Calculated properties

With PBEsol on HSE06 geometries, we obtain for the (Cd$_{\mathrm{Ga}}$–Mg$_{\mathrm{Ga}}$) defect complex in GaP (charge -1, spin 1/2, about Cs symmetry, nucleus: P with 3 Ga at 2.33 to 2.35 Å and 1 Mg at 2.48 Å, 3.89 Å from the atom with the most spin) a Voronoi spin population of the atom of 0.067 electrons.
With PBEsol on HSE06 geometries, we obtain for Ru$_{\mathrm{In}}$ in bixbyite In$_2$O$_3$ (No. 206) (charge +1, spin 1, on the In site with 6 O at a mean 2.18 Å, about Ci symmetry, nucleus: Ru with 6 O at 1.97 to 2.05 Å, part of the defect and with the most spin) a Voronoi spin population of the atom of 1.440 electrons.
With DD-PBE0 on HSE06 geometries, we obtain for the (S$_{\mathrm{C}}$–Va$_{\mathrm{Si}}$) defect complex in 4H-CSi (4H polytype, charge 0, spin 1, on the hexagonal site of C and the hexagonal site of Si, about Cs symmetry, nucleus: Si with 4 C at 1.82 to 1.92 Å, 3.69 Å from the atom with the most spin, mean of 2 alike) a Voronoi spin population of the atom of 0.009 electrons.
With r2SCAN on HSE06 geometries, we obtain for Ag on Ga's site in zinc-blende GaAs (F-43m) (charge -1, spin 1/2, about C1 symmetry, nucleus: Ga with 4 As at 2.43 to 2.47 Å, 2.43 Å from the atom with the most spin) (remark: sensitive to the k-mesh) a Voronoi spin population of the atom of 0.008 electrons.
Calculations on the (Ba$_{\mathrm{Hf}}$–W$_{\mathrm{Hf}}$) defect complex in monoclinic HfO$_2$ (charge -1, spin 1/2, about C1 symmetry, nucleus: O with 1 W at 2.11 Å and 3 Hf at 2.20 to 2.30 Å, 2.11 Å from the atom with the most spin) with r2SCAN on HSE06 geometries yield a Voronoi spin population of the atom of 0.047 electrons.
With PBEsol on HSE06 geometries, we obtain for Ag$_{\mathrm{Ge}}$ in Ge (at the measured lattice, charge -2, spin 1/2, about Cs symmetry, nucleus: Ag with 4 Ge at 2.43 to 2.48 Å, part of the defect, 2.48 Å from the atom with the most spin) (remark: probably depends on the cell's size; sensitive to the k-mesh) a Voronoi spin population of the atom of 0.110 electrons.
With DD-PBE0 on HSE06 geometries, we obtain for Ag$_{\mathrm{Hf}}$ in ordered Hf$_{0.5}$Zr$_{0.5}$O$_2$ (No. 7) (polar orthorhombic phase, Hf and Zr in alternate (001) planes, charge 0, spin 1/2, about C1 symmetry, nucleus: Hf with 8 O at 2.04 to 2.69 Å, 2.69 Å from the atom with the most spin) a Voronoi spin population of the atom of -0.008 electrons.
With r2SCAN on HSE06 geometries, we obtain for the (La$_{\mathrm{Hf}}$–Va$_{\mathrm{O}}$) defect complex in zircon-type HfO$_4$Si (charge 0, spin 1/2, about Cs symmetry, nucleus: Hf with 8 O at 2.09 to 2.27 Å, 3.62 Å from the atom with the most spin) (remark: this charge is never the stable one) a Voronoi spin population of the atom of 0.010 electrons.
With HSE, we obtain for Zr on La's site next to interstitial O in hexagonal La2O3 (P-3m1) (charge 0, spin 1/2, about Cs symmetry, nucleus: La with 7 O at 2.33 to 2.91 Å, 5.29 Å from the atom with the most spin) (remark: this charge is never the stable one) a Voronoi spin population of the atom of 0.000 electrons.
Calculations on B on Si's site next to interstitial Na in alpha-quartz SiO2 (P3221) (charge +1, spin 1/2, about C1 symmetry, nucleus: Si with 4 O at 1.61 to 1.62 Å, 3.82 Å from the atom with the most spin) with HSE (remark: not fully relaxed) yield a Voronoi spin population of the atom of 0.001 electrons and a d-orbital spin population in the atom's PAW sphere of 0.001 electrons.
Calculations on the (F$_{\mathrm{O}}$–La$_{\mathrm{Zr}}$) defect complex in zircon (O$_4$SiZr) (charge +1, spin 1/2, about C1 symmetry, nucleus: F with 1 Si at 1.65 Å, 1 La at 2.41 Å and 1 Zr at 2.48 Å, part of the defect, 5.44 Å from the atom with the most spin) with HSE (remark: the defect's images may have set the spin's place) yield a Voronoi spin population of the atom of 0.000 electrons.
With PBEsol on HSE06 geometries, we obtain for the (Hf$_{\mathrm{Si}}$–Si$_{\mathrm{N}}$) defect complex in β-N$_4$Si$_3$ (charge 0, spin 1/2, on the N site with 3 Si at a mean 1.74 Å, about C1 symmetry, nucleus: Si with 3 N at 1.71 to 1.88 Å and 1 Si at 2.34 Å, 2.34 Å from the atom with the most spin) a Voronoi spin population of the atom of 0.087 electrons.